WC run on MnFe2Si in Fm-3m finished: electronic DOS in a window of about ±0.4 eV centered on the Fermi energy = 0.823 states/eV per atom, largest local spin magnetic moment μ_spin = 2.343 μ_B, magnetocrystalline anisotropy K per atom (K > 0 for an easy axis) = 0.000 meV per atom, MCA energy density (+ easy axis, − easy plane) = 0.000 MJ/m³, orbital magnetic moment μ_L of the most magnetic species = 0.020 μ_B
r2SCAN+D3(BJ)-ATM run on cubic Hf3Sn in #223 finished: volume = 21.4 Å3/atom